Computed values

r2SCAN gives Rh7Pt2 (#162) a theoretical band gap of 0.00 eV.
PBEsol predicts that the Ti5WGe2Si2 (010) surface (#65) (4.4 Å thick layer) has a density of states within about 0.2 eV of the Fermi level of 0.778 states/eV per atom.
PBEsol predicts that the Ti4RuPd (110) surface (#123) (8.6 Å thick layer) has a theoretical band gap of 0.00 eV.
optB86b-vdW gives Al substituting for Zn (site 1 of 4) in MgZnSe2 (Cm) (1 in 8) (remark: doubtful: it includes the strain energy of another functional's geometry) a substitution energy of 0.80 eV.